Simulation summary

Formula	System	Theory	Remark	PDOS of cation plane 7 at the Fermi level [per eV per cation]	PDOS of cation plane 8 at the Fermi level [per eV per cation]
zero-bias junction of FE Hf₀.₅Zr₀.₅O₂(001) (Pca2_1) with Ta-terminated TaN(111) on both sides	8 cation planes thick, ordered alloy, rock-salt TaN strained to fit the film, abrupt single-domain model, polarization counted from cubic fluorite, with 1/2 O removed and 1/2 N added for each outermost cation at its top interface, polarized away from the top interface, planes counted from the interface that the polarization points away from	r2SCAN+rVV10	not checked against measurements; an electrode reconstructed	0.0098	0.22
shorted thin-film capacitor of wurtzite-structured AlN(0001) with Ni-terminated NiSi₂(001) as top and bottom electrodes	8 cation planes thick, fluorite-type NiSi2 strained to fit the film, abrupt single-domain model, polarized from bottom to top, with one N vacancy in the outermost layer at the top interface, one per 75 Å², neutral cell, planes counted from the interface that the polarization points away from	r2SCAN+rVV10	not checked against measurements; an electrode reconstructed	0.0041	0.018
zero-bias junction of FE HfO₂(001) (Pca2_1) with Ti-terminated TiN(111) on both sides	8 cation planes thick, rock-salt TiN strained to fit the film, abrupt single-domain model, polarization counted from cubic fluorite, with 1/2 O added for each outermost cation at its top interface, polarized away from the top interface, planes counted from the interface that the polarization points away from	r2SCAN+rVV10	not checked against measurements	0.018	0.27
slab of hexagonal wurtzite Al₀.₈₆B₀.₁₄N(0001) in contact on both sides with the (0001) surface of short-circuited titanium electrodes	N = 8 cation planes, ordered zigzag-chain alloy, hcp Ti electrodes strained to the film, single domain, planes counted starting at the tail-side interface of P	r2SCAN+rVV10	not checked against measurements; an electrode reconstructed; an interface reacted	0.0074	0.037
Pca2_1 ZrO₂(001) ferroelectric capacitor with Co-terminated CoSi₂(001) electrodes under short-circuit boundary conditions	8 cation planes thick, fluorite-type CoSi2 strained to fit the film, abrupt single-domain model, polarization counted from cubic fluorite, polarized from bottom to top, with one O moved from the film's outermost layer into the electrode at the bottom interface, one per 53 Å², neutral cell, planes counted from the interface that the polarization points away from	r2SCAN+rVV10	not checked against measurements	0.0094	0.13
shorted thin-film capacitor of wurtzite-structured Al₀.₈₆B₀.₁₄N(0001) with Si-terminated NiSi₂(111) as top and bottom electrodes	8 cation planes thick, ordered alloy with zigzag chains of the rarer cation, fluorite-type NiSi2 strained to fit the film, abrupt single-domain model, planes counted from the interface that the polarization points away from	r2SCAN+rVV10	not checked against measurements; the electrode is strained by up to 5.8%; an electrode reconstructed	0.0024	0.022